Computed values

crystal	symmetry	theory	calculated min. direct gap [eV]
CdPtBr6	R-3m	HSE06@PBE	2.092